{"compound": "cyclo[C(CC)CCHCHCHCH]* + O* → cyclo[C(CC)CCCHCHCH]* + OH* on Ru(10-15)", "method": "r²SCAN+rVV10//rev-vdW-DF2", "remark": "the same calculation in rev-vdW-DF2 missed its lab check", "ETS − EIS, with the reactants adsorbed separately as the initial state [eV]": 1.92}
{"compound": "the reaction MoOCl4* + H* → MoOCl3* + HCl* on Mo(110) precovered with 10.7 H per nm²", "system": "1.12 nm² cell", "method": "rev-vdW-DF2", "remark": "this method missed its lab check on clean surfaces' barriers; an adsorbed state may be short-lived; it may split as it lands; the layer rearranges into a higher form than its reference, and a lower one may exist; only an estimate, as no saddle converged", "ETS − EIS, with the reactants adsorbed separately as the initial state [eV]": 2.12}